First-principles data

[r2SCAN+rVV10] K2AgBi (Cmcm): mean electron effective mass = 0.24 m_e
[r2SCAN meta-GGA] Mg2Hf2Pt3 (R-3m): permittivity at 633 nm (ε1) = -4.9, permittivity at 633 nm (ε2) = 24
[r2SCAN meta-GGA] Zr2TiRu3 (P4/mmm) (remark: metallic, and in good metals electrons carry most of the heat): bulk over shear modulus = 2.18, longitudinal sound speed = 6.00 km/s, transverse sound speed = 3.20 km/s, mean sound speed = 3.58 km/s, Debye temperature = 420 K, minimum lattice thermal conductivity = 1.1 W/(m K)
[r2SCAN meta-GGA] YMg2Pd4Sn (R-3m): states at Fermi level with spin-orbit coupling = 0.27 per eV per atom
[r2SCAN+U+rVV10] Cu5RhBr12 (C2/m): electrons per atom (filled shells, Cu 3d) = 9.6, band centre from the Fermi level (filled shells, Cu 3d) = -3.53 eV, electrons per atom (filled shells, Rh 4d) = 7.8, band centre from the Fermi level (filled shells, Rh 4d) = -2.77 eV, electrons per atom (filled shells, Br 4p) = 5.4, band centre from the Fermi level (filled shells, Br 4p) = -3.03 eV
[r2SCAN meta-GGA] V6MoGe (Cmmm): interband ε2 (3 eV) = 27, interband ε2 (5 eV) = 11
[r2SCAN+rVV10] HgAsP (C2): formation energy = 0.10 eV/atom
[r2SCAN meta-GGA] GaTaO4 (I41md): electron mass (in the ab plane) = 1.5 m_e, electron mass (along c) = 0.54 m_e
[r2SCAN+U+rVV10] NaCu2MnBr6 (C2/c): nearest neighbours (Cu–Br) = 2.38 Å, nearest neighbours (Mn–Br) = 2.60 Å, nearest neighbours (Na–Br) = 2.86 Å
[r2SCAN meta-GGA] La3FeInS7 (P63): field gradient Vzz (La) = -10.7 ×10²¹ V/m², field gradient's asymmetry (La) = 0.84, quadrupole coupling size (La) = 53.3 MHz, highest NQR line (La) = 10.6 MHz, field gradient Vzz (Fe) = 15.6 ×10²¹ V/m², field gradient's asymmetry (Fe) = 0.10
[HSE06 hybrid DFT] Cs4HF3 (Pm-3m): theoretical least direct gap = 3.92 eV, theoretical band gap with spin-orbit coupling = 3.84 eV
[r2SCAN meta-GGA] Zr2RuPt3Si4 (P-4m2): theoretical band gap = 0.00 eV
[r2SCAN meta-GGA] Cs2AgAl3F12 (R-3m): energy above hull = 0.0 meV/atom, cohesive energy = 4.87 eV/atom, density = 4.28 g/cm³
[r2SCAN meta-GGA] HfZrRh4Zn2 (P4/mmm): electrons per atom (filled shells, Hf 5d) = 3.0, band centre from the Fermi level (filled shells, Hf 5d) = -3.40 eV, electrons per atom (filled shells, Zr 4d) = 3.0, band centre from the Fermi level (filled shells, Zr 4d) = -3.30 eV, electrons per atom (filled shells, Rh 4d) = 8.5, band centre from the Fermi level (filled shells, Rh 4d) = -3.06 eV
[r2SCAN meta-GGA] Y5Te (P4/mmm): field gradient Vzz (Te) = 18.4 ×10²¹ V/m², field gradient's asymmetry (Te) = 0.00
[r2SCAN+U+rVV10] Rb3Mn2Cl9 (C2/c): volume = 26.2 Å³/atom